crystal  method  remark  formation energy per atom [eV atom⁻¹]
cubic barium metaplumbate  WC  doubtful: it includes the strain energy of another functional's geometry  -1.7